rev-vdW-DF2 predicts that Hf$_4$GaPbAs$_6$ (No. 121) has a volume of 20.1 Å³/atom.

HSE gives titanium orthosilicate (No. 65) (+4.5% shear strain between [010] and [001]) a calculated band gap of 2.64 eV.